With r2SCAN, we obtain for Ba2BiO4 (I4/mmm) a 5p orbital population per Ba atom (occupied states) of 5.9, a mean energy of the filled barium 5p states measured from the Fermi level of -12.78 eV, a 6s orbital population per Bi atom (occupied states) of 1.4, a mean energy of the filled bismuth 6s states measured from the Fermi level of -9.22 eV, a 6p orbital population per Bi atom (occupied states) of 1.2 and a mean energy of the filled bismuth 6p states measured from the Fermi level of -5.21 eV.
With r2SCAN+U, we obtain for Co2F5 (P-1) a 3d orbital population per Co atom (occupied states) of 6.9, a band center ε_3d − E_VBM of occupied Co states of -3.77 eV, a 2p orbital population per F atom (occupied states) of 5.7 and a band center ε_2p − E_VBM of occupied F states of -3.90 eV.
Calculations on SrMn3As3O12 (Imma) with r2SCAN+U yield a 3d orbital population per Mn atom (occupied states) of 5.1, a band center ε_3d − E_VBM of occupied Mn states of -2.87 eV, a 4s orbital population per As atom (occupied states) of 0.5, a band center ε_4s − E_VBM of occupied As states of -9.77 eV, a 4p orbital population per As atom (occupied states) of 1.2 and a band center ε_4p − E_VBM of occupied As states of -6.04 eV.
Calculations on Sn2In3Sr2 (C2/m) with r2SCAN yield a 5p orbital population per Sn atom (occupied states) of 3.0 and a mean energy of the filled tin 5p states measured from the Fermi level of -2.44 eV.